1. trigonal InAl2P2As (space group P3m1): revPBE+D3(BJ) hole mass (harmonic mean over directions) 0.281 m_e